the aqueous equilibrium [VO(C2HO4)(OH)(H2O)2]⁺ + C2H2O4 ⇌ [VO(C2HO4)(C2H2O4)(OH)(H2O)2]⁺, ligand, in any protonation state: oxalate by ωB97M-V/C-PCM//B3LYP-D4 with no outer waters (remark: not checked against measurements, and ωB97M-V/SMD's mean absolute error on binding constants is 9.3 log units) -> base-10 logarithm of the equilibrium constant at 25 °C -4.1
a-InGaZnO (In:Ga:Zn = 3:1:1), In atom (bonded to 5 O; to 6 O without the defect; 2.37 Å from the defect) at an O vacancy (charge +2; the missing O was bonded to 3 In and 1 Zn; nearest metals In at 2.2 Å, In at 2.4 Å, Zn at 2.7 Å, In at 2.7 Å and Zn at 2.9 Å) by r²SCAN (remark: not checked against measurements; a learned potential made the glass; without the cell's charged background, about 0.2 eV higher per unit of positive charge; with the core hole its sign may differ) -> In 1s BE shift (initial state only) vs. mean In BE of the defect-free film 0.42 eV, initial-state chemical shift of the In 1s XPS binding energy from the same atom's defect-free value 0.38 eV
a-InGaZnO (In:Ga:Zn = 2:1:3), In atom (bonded to 5 O; 3.55 Å from the defect) at interstitial H (charge -1; as H on metal; nearest metals In at 1.9 Å, In at 2.5 Å, In at 2.5 Å, Zn at 2.5 Å and Ga at 2.7 Å) by r²SCAN (remark: such values missed their lab check, which had only other elements; a learned potential made the glass; usually not the lowest form at this charge) -> quadrupole coupling constant C_Q of ¹¹⁵In 276 MHz, electric-field-gradient (EFG) asymmetry η 0.36
wurtzite AlN (P63mc), B on Al's site next to interstitial H, charge 0, spin 1/2, about Cs symmetry, nucleus: Al with 4 N at 1.87 to 1.90 Å, 4.78 Å from the atom with the most spin, mean of 2 alike by HSE (remark: this charge is never the stable one; the isotropic part lacks core polarization) -> ²⁷Al principal hyperfine constant A_ii (smallest in magnitude) 13.3 MHz, aluminum-27 A-tensor principal value ranked second by magnitude 13.3 MHz, principal ²⁷Al hyperfine coupling of largest magnitude 15.7 MHz
O vacancy near the interface of orthorhombic Hf0.5Zr0.5O2(100) on amorphous Al2O3, distance to interface 1 = 1.3 Å, in a-Al2O3, Al coordination number 3 by HISS (remark: one site in one model; shallow levels aren't counted; includes a wider rearrangement of the stack; a lower structure may be missing) -> favored charge state at E_F = E_V of orthorhombic Hf0.5Zr0.5O2 2 e, favored charge state at E_F = E_C of orthorhombic Hf0.5Zr0.5O2 0.00 e
zinc-blende gallium arsenide, Ga_As-V_As complex, net magnetization 1 μB (q = -2), 0 μB (q = -3), metastable geometry for q = -2 by HSE (remark: one charge is never the lowest (negative U); the same atoms are lower as another defect) -> (2-/3-) CTL above the VBM 0.98 eV, (2-/3-) CTL below the CBM 0.37 eV
reaction [Fe(C3H4N2)2(H2O)4]³⁺ ⇌ [Fe(C3H4N2)2(OH)(H2O)3]²⁺ + H⁺ in aqueous solution, ligand, in any protonation state: imidazole by PBE0-D3(BJ)/SMD//B3LYP-D4 with 12 explicit outer waters (remark: the same calculation in ωB97M-V/SMD missed its lab check; the method's mean absolute error on like measurements is 2.2 log units) -> pKa value at 25 °C 2.4
gaseous Mo((CH3)3CNH)((CH3)3CN)(N(CH3)2)2(NH2NH) by ωB97X-D3(BJ) -> molecular dipole moment 1.40 D
aqueous oxidation of the Si-Si bond of SiH2-SiH2 in the ring SiH2(SiH2)4 (a cluster model of amorphous silicon) by H2O2, with 3 extra water molecules treated explicitly, 1 mol L⁻¹ etchant, oxidation via a multistep mechanism by B3LYP-D4/C-PCM (remark: this method missed its lab check) -> free energy rise between the two structures that determine the ωB97M-V barrier (25 °C) 126.8 kJ/mol
an Al vacancy with added H near the interface of amorphous Al2O3 on amorphous InGaZnO4, 1.8 Å into the amorphous Al2O3 from interface 1 by r²SCAN (remark: one site in one model; includes a wider rearrangement of the stack; not checked against measurements) -> passivation reaction energy at the midgap Fermi level of amorphous InGaZnO4, chemical potential set by H2 molecules (negative if exothermic) -2.41 eV
Mg on Ga's site with added H near the interface of Al2O3 on Al0.25Ga0.75N(0001), distance from interface 1 3.5 Å, within Al0.25Ga0.75N, (0001) Ga-face in contact with Al2O3 by HSE (remark: one site in one model; its depth differs with its charge; not checked against measurements) -> passivation energy referenced to molecular H2 (negative = exothermic, E_F at mid-gap of Al0.25Ga0.75N) -0.33 eV
gas-phase reaction WCl5(NCMe) → WCl5 + MeCN, NCMe: acetonitrile by a collision-limit estimate on CCSD(T)//PBE0-D3(BJ) (remark: not checked against measurements; spin-orbit coupling is treated only roughly) -> log10(k∞,max/s⁻¹) at 200 °C 9.2, log10(k∞,max/s⁻¹) at 300 °C 10.6, log10(k∞,max/s⁻¹) at 400 °C 11.6
wurtzite gallium nitride, Na_Ga, charge -1, Cs but nearly C3v symmetry, local vibrational mode: the 5th highest of 8, in a phonon gap by r²SCAN -> fractional contribution to the mode's kinetic energy from the larger contributor of 2 nitrogen atoms 2.19 Å from the defect's sodium 0.40, proportion of the vibrational mode's kinetic energy carried by an N neighbour 2.19 Å away from the Na of the defect (lesser share of 2 such neighbours) 0.26, mode kinetic energy fraction on the defect Na 0.19
dissociation of adsorbed CH2CH2NH2 into adsorbed CHCH2NH2 and H on the Co/Si-terminated CoSi2(110) surface by rev-vdW-DF2 -> r(C···H) of the scissile bond in the transition structure 1.79 Å, magnitude of the TS imaginary frequency with the slab atoms held fixed 657 cm-1, net Bader charge of the adsorbate at the transition state -0.74 e, ZPE difference between transition state and initial state -0.15 eV
a single Pd adatom on Mo(100) by transition-state theory on RPBE with PBEsol's prefactor (remark: the same calculation in r2SCAN+rVV10 missed its lab check on barriers) -> hopping rate per path in the easiest direction at 25 °C 420 s⁻¹, hopping rate per path in the easiest direction at 100 °C 39000 s⁻¹, hopping rate per path in the easiest direction at 250 °C 6.8e+06 s⁻¹, hopping rate per path in the easiest direction at 400 °C 1.2e+08 s⁻¹
gaseous TiCl, name: titanium monochloride by G0W0@ωB97X-D3(BJ)//ωB97X-D3(BJ) (remark: not checked against measurements) -> IE of occupied level 1, numbered from the top with degenerate levels merged 7.1 eV, IE of occupied level 2, numbered from the top with degenerate levels merged 8.0 eV, IE of occupied level 3, numbered from the top with degenerate levels merged 10.9 eV, IE of occupied level 4, numbered from the top with degenerate levels merged 11.1 eV, IE of occupied level 5, numbered from the top with degenerate levels merged 11.8 eV, IE of occupied level 6, numbered from the top with degenerate levels merged 23.3 eV